Calculated properties

r²SCAN predicts that a Ga atom (neighbours O at 1.81, 1.85 and 1.87 Å; H at 1.62 Å; nearest metal Zn at 2.71 Å; 1.62 Å from the defect) at an O vacancy holding two H (charge +2; as one H on metal and a hydroxyl; the missing O was bonded to 2 In and 1 Ga; nearest metals Ga at 1.7 Å, In at 2.0 Å, In at 2.3 Å, In at 3.6 Å and Zn at 4.6 Å) in reduced-density amorphous InGaZnO4 (ρ = 4.75 g cm⁻³) (remark: such values missed their lab check; a learned potential made the glass) has a ⁷¹Ga quadrupole coupling constant (C_Q) of 12.3 MHz and a quadrupole asymmetry parameter η of 0.79.